LAK on r²SCAN geometries run on amorphous Ga-Zn oxide (Ga:Zn = 2:1), Zn atom (with a share of the trapped electrons; neighbours O at 1.99, 2.10 and 2.35 Å; nearest metal Ga at 2.37 Å; 3.24 Å from the defect) at an O vacancy holding one H (charge -1; as H on metal; the missing O was bonded to 2 Ga and 2 Zn; nearest metals Ga at 1.6 Å, Ga at 2.1 Å, Zn at 2.4 Å, Zn at 3.3 Å and Zn at 3.4 Å) (remark: such values missed their lab check; a learned potential made the glass; metals trap two of the electrons; includes a lasting rearrangement of the glass) finished: C_Q(⁶⁷Zn) = -31.3 MHz, electric-field-gradient (EFG) asymmetry η = 0.78
r²SCAN+rVV10 run on pristine tantalum (110) substrate, surface Ta atom (bonded to 10 Ta, and to O of the adsorbate; 0.1 Å above the adsorbate-free surface's top heavy atom; one of 4 alike) beside reacted O2 (split into 2 × O (on Ta)), adsorbed at an areal density of 0.81/nm² (remark: other products may be lower) finished: smallest bonded Ta–Ta distance = 2.81 Å, length of the longest tantalum–tantalum bond = 3.34 Å, Ta–O(ads) bond length = 2.04 Å
r²SCAN+rVV10 run on a-InGaZnO4 with 6.9 surface OH sites per nm², band of the Ga-O stretch of O bonded to Ga and W (mixed with the W-O stretch of O bonded to Ga and W; one mode per cell) at the reacting site after the step O-H* + O-WF5* → (O)2WF4* + HF (earlier: WF6 binds at O-H and loses F as HF), supercell cross-section 1.2 nm² (remark: such values missed their lab check in r2SCAN+rVV10; one small patch, and a learned potential made the glass; the product may have lower forms) finished: harmonic vibrational wavenumber ν̃ = 495 1/cm, harmonic frequency of the deuterated isotopologue (D replacing H) = 496 1/cm
RPBE on rescaled r²SCAN geometries run on an extra H atom in amorphous Ti42C17N41, in one cell, at the highest saddle of the easiest endless path, with nearby atoms N 1.30, Ti 1.83, Ti 2.10 Å away, without zero-point energy (remark: not checked against measurements; for H in metallic glasses such barriers are mostly above the measured ones; a learned potential made the glass) finished: permeability activation energy E_Φ per atom referenced to H2(g) = 1.22 eV, energy barrier to diffusion E_diff = 1.45 eV